Within r2SCAN+U, Ni2LaNO5 [P-1, #2] is found to have a maximum atomic magnetic moment μ_max of 1.65 Bohr magnetons, a spontaneous magnetization of 0.00 T, a Fermi-level spin polarization magnitude of 0.00 % and a magnetic energy difference ΔE = E_other − EFM (lowest-energy other order) of -63 meV per magnetic atom.
AlPO3 [R3, #146] was studied in r²SCAN, where its ρ equals 2.21 g/cm^3 and its cohesive energy per atom equals 5.59 eV atom⁻¹.
Ti2CuSbO6 [P-1, #2] was studied in r2SCAN+rVV10, where its calculated band gap Eg equals 1.11 eV.
GaV2Nb [P42/mmc, #131] (double counting: fixed, bands: r2scan, kelvin: 600) was studied in r2SCAN+DMFT at 600 K with a fixed double counting, paramagnetic, where its calculated paramagnetic-phase band gap from dynamical mean-field theory equals 0.0 eV, its mass renormalisation factor within DMFT equals 1.39, its γ per formula unit (DMFT) equals 21.9 mJ/(mol K²), its largest dynamically screened local magnetic moment along a single axis in the paramagnetic phase (DMFT) equals 0.50 Bohr magnetons and its max. local √⟨m_z²⟩ (DMFT) equals 1.92 Bohr magnetons.
ZnRuSc2 [P4/mmm, #123] was studied in r2SCAN+rVV10, where its E_f equals -0.55 eV atom⁻¹.
Within r²SCAN, BeCo6Si12 [Cm, #8] is found to have a ρ of 5.08 g/cm^3, an energy relative to competing phases of 78 meV/atom, a cohesive energy per atom of 4.94 eV atom⁻¹ and a total density of states (TDOS) at EF of 0.21 per eV per atom.
Within r2SCAN+U, WMn2O5 [P1, #1] is found to have a net spin moment of 0.00 μB/atom.
Within r²SCAN, Co2ScH [C2/m, #12] is found to have an E_f of -0.21 eV atom⁻¹.
W2Mo2CH2 [Pbam, #55] was studied in r²SCAN, where its bulk modulus K equals 309 GPa.
Within r²SCAN, AgPd3Ge [P4/nmm, #129] is found to have an E_f of -0.34 eV atom⁻¹.
Within r²SCAN, the (100) surface of V4MnFe3 [P4/mmm] is found to have a surface energy per unit area of 2.55 J/m².
Mg2NiRh5B2 [P4/mbm] was studied in r²SCAN, where its net spin moment equals 0.15 μB/atom.
BaB3C2N [Cmcm, #63] was studied in r²SCAN, where its net spin moment equals 0.00 μB/atom.
BeHfB2 [Pnma, #62] was studied in r²SCAN, where its E_f equals -0.40 eV atom⁻¹.
Within r²SCAN, Cu5Ir3 [P4/nmm, #129] is found to have a volume per atom of 12.6 A^3/atom.
Ni4Si3 [Pmc21, #26] was studied in r²SCAN, where its E_f equals -0.48 eV atom⁻¹.
Within r²SCAN, AlSi4C4N [P3m1, #156] is found to have a volume per atom of 10.4 A^3/atom.
AlCu5La12Si3Se12S16 [P1, #1] was studied in rev-vdW-DF2, where its ρ equals 5.19 g/cm^3.
Within r2SCAN+rVV10, ZrRh2S5 [C2/m, #12] is found to have a ρ of 5.44 g/cm^3, an energy relative to competing phases of 87 meV/atom and a cohesive energy per atom of 5.12 eV atom⁻¹.
PtSr3C2 [R-3m, #166] was studied in r²SCAN, where its calculated band gap Eg equals 0.17 eV.
thulium(II) telluride (TmTe) [P-6m2, #187] was studied in r²SCAN (remark: 4f moments left out), where its maximum atomic magnetic moment μ_max equals 0.29 Bohr magnetons, its spontaneous magnetization equals 0.17 T, its Fermi-level spin polarization magnitude equals 12 % and its magnetic energy difference ΔE = E_other − EFM (lowest-energy other order) equals 5 meV per magnetic atom.
Within r²SCAN, Ag4Ba [I4/mmm, #139] is found to have a net spin moment of 0.00 μB/atom.
Within r²SCAN, VCo2Ge [Fm-3m, #225] is found to have an E_f of -0.24 eV atom⁻¹.
Within r²SCAN, CuIrTh(101) [Pnma, #62] is found to have a work function Φ of 3.87 eV.